Calculated properties

Compound & Symmetry & System & experimental value & Theory & Remark & Result \\
\hline
AlN & - & - & band gap 6.3 eV (direct) & DFT-PBEsol & - & computed minimum vertical band gap 4.112 eV \\
In$_{2}$AlP$_{2}$As & P3m1 & - & - & GFN1-xTB (tight binding) & - & frequency of the lowest Γ-point optical mode (negative values denote imaginary frequencies) 25.16 cm^-1 \\
HfZr2Ru3Fe3Si3 & Imm2 & - & - & DFT-HSE06 & - & ρ 9.242 g/cc; average nearest-neighbor distance 2.606 Å; length of lattice vector a 4.265 Å; cell parameter along the b axis 12.79 Å; unit-cell parameter c 6.032 Å; Zr–neighbour distance averaged over the 8 closest atoms 2.614 Å \\
Ti$_{3}$Zn$_{2}$Sn & P4/mmm & - & - & DFT-r2SCAN & - & computed band-gap energy 0.0 eV \\
ordered Cd$_{0.6}$Hg$_{0.4}$S$_{0.8}$Te$_{0.2}$ & Imm2 & - & - & DFT (LDA) & - & K$_{0}$ 60 GPa \\
Ti2CuNi3Al2 & P-4m2 & - & - & DFT-HSE06 & - & K$_{0}$ 169 GPa \\
Y2IrIn & P4/mmm & - & - & AM05 & doubtful & mean Fermi velocity ⟨v$_{F}$⟩ 3.414 10⁵ m/s \\
CaO4 & P2/m & - & - & rVV10 & - & mean atomic volume 13 Å³/atom \\
RbLiWO4 & I-4 & -3.6% uniaxial strain along [001] & - & DFT-HSE06 & - & computed minimum vertical band gap 6.486 eV \\
Ti$_{3}$TaSi$_{2}$ & Cmmm & - & - & SevenNet-l3i5 (machine-learned potential) & without LO-TO splitting & highest optical phonon frequency at Γ 322 cm^-1 \\
PtNiSi & P3m1 & ε_[1-100] = +1.2%, uniaxial & - & HSEsol & - & DOS within ~0.2 eV of E$_{F}$ 0.297 states/eV per atom; strain energy 1.094 meV atom⁻¹; tension-positive uniaxial stress 1.745 GPa \\
Y4BNS2 & P2/m & - & - & DFT-r2SCAN & doubtful & total EPC strength λ 0.235; electronic mean free path at T = 300 K 12.05 nm \\
Nb$_{6}$CN$_{2}$ & P-31m & - & - & DFT-r2SCAN & - & DOS within ~0.2 eV of E$_{F}$ 0.336 states/eV per atom \\
Ga$_{2}$Si & C2/m & - & - & DFT-PBEsol & - & computed band-gap energy 0.0 eV \\
Ti$_{2}$MoNi & Fm-3m & at the lattice parameters of Ti$_{2}$MoAl & - & DFT-HSE06 & - & DOS within ~0.2 eV of E$_{F}$ 0.353 states/eV per atom; spin polarization P close to the Fermi level 29.14 %; largest on-site spin moment 0.935 Bohr magnetons \\
ordered Cd$_{0.5}$Hg$_{0.5}$S & I-42d & biaxially strained by +0.5% in the (100) plane & - & DFT-r2SCAN & without LO-TO splitting & highest optical phonon frequency at Γ 281 cm^-1 \\
delafossite CuGaO$_{2}$ & R-3m & +1% biaxial (10-10) strain at constant perpendicular cell length & - & DFT-r2SCAN & - & strain energy 3.259 meV atom⁻¹; average of the two in-plane principal stresses (tension taken as positive) 4.674 GPa \\
Ti3TaIn2C2 & P3m1 & - & - & DFT-HSE06 & - & computed band-gap energy 0.0 eV \\
Ta$_{3}$Pd$_{2}$ & I4/mmm & - & - & PET-MAD-S 1.6 (machine-learned potential) & - & mean atomic volume 17 Å³/atom \\
ordered Sc$_{0.25}$Ga$_{0.5}$Al$_{0.25}$N & P-42m & biaxially strained by -1.6% in the (100) plane & - & PBE0 & - & computed minimum vertical band gap 4.873 eV \\
HfIrCu & Cmcm & -2.25% biaxial strain in the (010) plane & - & PET-MAD-S 1.6 (machine-learned potential) & - & strain energy 14.66 meV atom⁻¹; average of the two in-plane principal stresses (tension taken as positive) -6.414 GPa \\
SiGe7 & P-4m2 & -3% uniaxial strain along [110], other dimensions held & - & GFN1-xTB (tight binding) & - & frequency of the lowest Γ-point optical mode (negative values denote imaginary frequencies) 48.53 cm^-1 \\
ScAuO$_{2}$ & P6$_{3}$/mmc & biaxially strained by -0.5% in the (0001) plane & - & optB88-vdW & - & computed minimum vertical band gap 1.986 eV \\
NiSn & P6$_{3}$/mmc & at the lattice parameters of IrSn & - & BEEF-vdW & without LO-TO splitting & highest optical phonon frequency at Γ 153 cm^-1 \\